First-principles data

rev-vdW-DF2 gives MoF6 adsorbed on the Si-terminated (112) surface of tetragonal MoSi2 precovered with Si at 16.9 nm⁻² (surface cell area 1.24 nm²) (remark: this method missed its lab check on clean surfaces; the layer rearranges into a lower form than its reference; the layer has a lower arrangement that the search missed) a ΔE_ads (negative for stable adsorption) of -2.27 eV.
PBE0-D3(BJ)/SMD//B3LYP-D4 gives the aqueous cleavage of the Ge-O bond of Ge(OH)3-OSi(OH)3 (a cluster model of SiGe's oxide) by OH⁻ (3 further explicit waters, etchant at 1 mol/L, associative path) (remark: this method missed its lab check) a ΔG of the reactant complex vs. separated reactants (25 °C) of -30.6 kJ mol⁻¹, an activation free energy ΔG‡ from the isolated reactants to TS1 at 25 °C (H transfer with formation of the Ge-O bond) of -11.4 kJ mol⁻¹, a Gibbs free energy change for forming the intermediate adduct from the separated reactants at 25 °C of -31.1 kJ mol⁻¹, a relative free energy of TS2 at 25 °C (Ge-O cleavage, separated reactants taken as zero) of -4.5 kJ mol⁻¹ and a free energy of the product complex with respect to the isolated reactants at 25 °C of -23.1 kJ mol⁻¹.
PBE0-D3(BJ)//ωB97X-D3(BJ) gives the gas-phase ion-pair formation e⁻ + Si(nBu)F2 → Si(nBu)F⁺ + F⁻ + e⁻ (remark: not checked against measurements) a thermodynamic threshold (T = 0 K) of 9.74 eV.
CCSD(T)//ωB97X-D3(BJ) predicts that gaseous GaH2(OtBu) (name: (tert-butoxo)dihydridogallium) (remark: not checked against measurements) has a VIE of 9.94 eV, an adiabatic ionization energy (AIE) of 9.15 eV, an adiabatic electron affinity E_ea of 0.23 eV and a VDE of the anion of 1.12 eV.
LC-ωPBE-D3(BJ)/SMD//B3LYP-D4 gives the wet-etch step in which aqueous HF2⁻ cleaves the SiC or SiCO model cluster Si(OH)3-C(SiH3)3 at the Si-C bond (3 additional explicit H₂O, etchant at 1 mol L⁻¹, associative reaction path) (remark: this method missed its lab check) a ΔG of the reactant complex vs. separated reactants (25 °C) of 10.8 kJ mol⁻¹, a ΔG‡(TS1) vs. separated reactants (Si–F formation, 25 °C) of 60.8 kJ mol⁻¹, a ΔG of the first intermediate (adduct) vs. separated reactants at 25 °C of 38.7 kJ mol⁻¹, a Gibbs energy of the second transition state relative to the separated reactants (Si-C breaks, 25 °C) of 102.0 kJ/mol, a G_rel of intermediate 2 after bond scission and attachment of a new group to the center (25 °C, reference: separated reactants) of 74.3 kJ mol⁻¹ and a free energy of the product complex with respect to the isolated reactants at 25 °C of -64.1 kJ mol⁻¹.
PBE0-D4//rev-vdW-DF2 predicts that gaseous WCl5 in the saturated vapor over solid W2Cl10 (molecular crystal, space group P-1, 1 formula unit per primitive cell, hypothetical packing copied from the Mo analogue) (remark: the same calculation in rev-vdW-DF2 missed its lab check on differences between like compounds; melting and decomposition are ignored; the crystal's vibrations may need more k-points; the crystal's electronic state is unsure) has an amount fraction at the temperature at which the equilibrium vapour pressure is 1 Torr of 1.
ωB97M-V//r2SCAN+rVV10 predicts that the reaction O-Zr(C5H5)(NMe2)2* + H → O-Zr(C5H5)(NMe2)* + HNMe2 (ligand's removal by a hydrogen atom; following O-H* + ZrCp(NMe2)3 → O-Zr(C5H5)(NMe2)2* + HNMe2; the grafted Zr is bonded to one O of the surface) on α-cristobalite SiO2(101) surface with a single-silanol density of 4.9 nm⁻² (1.63 nm² surface cell) (remark: not checked against measurements) has an E_TS relative to separated reactants of -0.26 eV.
rev-vdW-DF2 predicts that scission of chemisorbed SiHF2 into adsorbed SiHF and adsorbed F on CsCl-type RuSi(110) with Ru/Si termination (remark: not checked against measurements) has a reaction energy relative to isolated adsorbed species, without coadsorbate interactions of 0.96 eV.
scalar-relativistic LDA predicts that an isolated pair of neutral Ru and I atoms (lowest electronic state found, head-on collision, by centre-of-mass energy) (remark: not checked against measurements) has a r_min(E = 1000 eV) of 0.713 Å and a r_min(E = 3000 eV) of 0.514 Å.
rev-vdW-DF2//r2SCAN+rVV10 predicts that the reaction O-H* + Hf(OtBu)4 → O-Hf(OtBu)3* + tBuOH (Hf(OtBu)4 = tetrakis(tert-butoxo)hafnium) at a full inhibitor layer of butylphosphonic acid (bound by BuPO3H2 + OH* → PC4H10O3* + H2O; 3.3 per nm²) on amorphous HfO2 surface with an OH density of 6.7 nm⁻² (1.19 nm² supercell) (remark: not checked against measurements; from a constrained structure, not a true saddle; one patch of a glass that a learned potential made; other bonds change too) has an E_TS relative to the separated reactants of 6.48 eV and an increase in TS energy caused by the inhibitor, relative to the uninhibited surface, each at its best site of 7.99 eV.
r²SCAN gives Nb3Ni2Si (space group Fd-3m) (r2SCAN structure) a G/A (ballistic) across (001) of 0.272 ×10¹⁵ S/m², a G/A (ballistic) across (110) of 0.276 ×10¹⁵ S/m² and a G/A (ballistic) across (111) of 0.280 ×10¹⁵ S/m².
r²SCAN predicts that the 72 In atoms in non-crystalline In2O3 (melt-quench model no. 2, without defects) (remark: not checked against measurements; a learned potential made the glass) has a mean initial-state 1s binding energy of the 41 In atoms bound to 5 O minus that of all In atoms of 0.07 eV and a mean initial-state 1s binding energy of the 28 In atoms bound to 6 O minus that of all In atoms of -0.12 eV.
LAK on r2SCAN geometries gives an O atom (bonded to 1 In, 1 Ga and 1 Zn; 3.69 Å from the defect) at interstitial H (charge +1; as a hydroxyl; nearest metals Zn at 2.2 Å, Ga at 2.3 Å, In at 2.4 Å, In at 2.6 Å and Zn at 2.7 Å) in non-crystalline InGaZnO4 (remark: such values missed their lab check; a learned potential made the glass) a ¹⁷O QCC (C_Q) of 5.63 MHz.
r2SCAN on r2SCAN+rVV10 geometries predicts that a Zr atom (bonded to 4 Cl, and to 2 N of the surface) of intact adsorbed ZrCl4 on a-Si3N4 with 4.3 NH2 sites and 4.3 NH sites per nm² of surface (θ = 0.86 nm⁻²) (remark: one small patch, and a learned potential made the glass; the surface is metastable, as it has a lower form; less sure, as electrons probably drifted into a level that the hole pulls down) has a QTAIM charge of Zr in the presence of the core hole, including the hole's charge of 2.31 e and an extra electrons in the adsorbate's Bader volumes with the core hole relative to the ground state (overestimate of charge transfer) of 0.40.
r²SCAN gives an In atom (bonded to 5 O; 3.85 Å from the defect) at an O vacancy (charge +2; the missing O was bonded to 3 In and 1 Ga; nearest metals Ga at 2.1 Å, In at 2.5 Å, In at 2.5 Å, In at 2.6 Å and Zn at 2.8 Å) in a-In–Ga–Zn–O with cation ratio In:Ga:Zn = 4:1:1 (remark: not checked against measurements; a learned potential made the glass; without the cell's charged background, about 0.2 eV higher per unit of positive charge; with the core hole its sign may differ) an initial-state indium 1s core-electron binding energy minus its mean value in the film without defects of 0.34 eV and a defect-induced initial-state shift in the In 1s binding energy of the same atom of 0.34 eV.
ωB97M-V//ωB97X-D3(BJ) gives the gas-phase dissociative ionization e⁻ + BF(NH2) → BF + NH2⁺ + 2 e⁻ (remark: not checked against measurements) a thermodynamic threshold (T = 0 K) of 14.37 eV.